With LDA, we obtain for tetragonal BiGa4PSb2 [I-4] (remark: without LO-TO splitting) a highest zone-center phonon frequency of 333 cm-1.
Calculations on CsKO [F-43m] (-0.8% biaxial strain in the (111) plane) with LDA (remark: without LO-TO splitting) yield a highest zone-center phonon frequency of 195 cm-1.